At the DFT-PBEsol level, Sc₂PBi (11-20) (R3m) (slab thickness = 5.6 Å) (remark: doubtful: this method may have relaxed the cell to another structure than the given one) shows a density of states within about 0.2 eV of the Fermi level of 0.835 states/eV per atom. At the HISS level, SrAuZn₃ (100) (I4mm) (slab thickness = 6.4 Å) (remark: doubtful) shows a density of states within about 0.2 eV of the Fermi level of 0.418 states/eV per atom. According to r2SCAN+SOC, Y₆BS₅ (100) (C2/m) (slab thickness = 9.4 Å) has a density of states within about 0.2 eV of the Fermi level of 0.400 states/eV per atom. According to DFT-r2SCAN, rocksalt YSe (001) (Fm-3m) (slab thickness = 11.4 Å) has a density of states within about 0.2 eV of the Fermi level of 0.457 states/eV per atom. According to DFT-PBEsol, Fe₅O₈ (110) (C2/m) (slab thickness = 4.8 Å) has a density of states within about 0.2 eV of the Fermi level of 0.917 states/eV per atom, a spin polarisation near the Fermi level of -60.02 % and a largest spin moment on one atom of 2.701 μB. According to DFT-PBEsol, a (0001)-oriented slab of RhPd (approximately 9 Å in thickness, {0001}-oriented in the parent hexagonal frame, gold in place of the outermost palladium) has a density of states within about 0.2 eV of the Fermi level of 1.213 states/eV per atom. At the DFT-HSE06 level, AuNiSb (F-43m) shows a density of states within about 0.2 eV of the Fermi level of 0.392 states/eV per atom and a mean Fermi velocity of 10.35 10⁵ m/s. At the DFT (LDA) level, RuRhAl₂ (110) (Fm-3m) (slab thickness = 4.2 Å) (remark: doubtful) shows a density of states within about 0.2 eV of the Fermi level of 1.092 states/eV per atom. At the DFT-r2SCAN level, HfZrMo (100) (I4mm) (slab thickness = 6.7 Å) shows a density of states within about 0.2 eV of the Fermi level of 1.368 states/eV per atom. At the DFT-r2SCAN level, PdZn₅ (010) (Cmmm) (slab thickness = 17.3 Å) shows a density of states within about 0.2 eV of the Fermi level of 0.271 states/eV per atom. At the MVS level, WPt₂ (Cmcm) shows a density of states within about 0.2 eV of the Fermi level of 0.400 states/eV per atom. At the DFT-r2SCAN level, Mg₃Rh₂Zn₄ (100) (C2/m) (slab thickness = 16.6 Å) shows a density of states within about 0.2 eV of the Fermi level of 0.322 states/eV per atom. At the DFT-PBEsol level, the (11-20) surface of VW2CN2 (P-6m2) (8.5 Å film) shows a density of states within about 0.2 eV of the Fermi level of 0.425 states/eV per atom. At the DFT-r2SCAN level, a (101) film of TaAu (about 12 Å thick ({111} on the underlying cubic axes)) shows a density of states within about 0.2 eV of the Fermi level of 0.680 states/eV per atom. At the TASK level, ScTe3 (Cmcm) shows a density of states within about 0.2 eV of the Fermi level of 0.179 states/eV per atom. At the MS-B86bl level, the (10-10) surface of Hf6PtP2 (P-62m) (19.0 Å film) shows a density of states within about 0.2 eV of the Fermi level of 0.753 states/eV per atom. At the vdW-DF3-opt2 level, Sr₄Mg₃Ag (P4/mmm) shows a density of states within about 0.2 eV of the Fermi level of 0.820 states/eV per atom. According to DFT-r2SCAN, UPt (Cmcm) has a density of states within about 0.2 eV of the Fermi level of 1.631 states/eV per atom, a mean Fermi velocity of 1.930 10⁵ m/s and a spin polarisation near the Fermi level of 52.51 %. At the OFR2 level, YAgCu (110) (I4mm) (slab thickness = 10.0 Å) shows a density of states within about 0.2 eV of the Fermi level of 0.538 states/eV per atom. According to DFT-r2SCAN, the (110) surface of CaPb (P4/mmm) (15.1 Å film) has a density of states within about 0.2 eV of the Fermi level of 0.513 states/eV per atom. At the r2SCAN+SOC level, TaNb₂W₂Mo (010) (Cmmm) (slab thickness = 11.4 Å) shows a density of states within about 0.2 eV of the Fermi level of 0.778 states/eV per atom. At the DFT-r2SCAN level, CuIn₃ (010) (P2₁/m) (slab thickness = 11.8 Å) shows a density of states within about 0.2 eV of the Fermi level of 0.409 states/eV per atom. At the DFT-r2SCAN level, a (110)-oriented slab of IrCoAl₂ (~10 Å thick, outermost Al replaced by Si) shows a density of states within about 0.2 eV of the Fermi level of 0.374 states/eV per atom. At the DFT-r2SCAN level, HfTiNbN₃ (11-20) (P3m1) (slab thickness = 7.7 Å) shows a density of states within about 0.2 eV of the Fermi level of 0.453 states/eV per atom.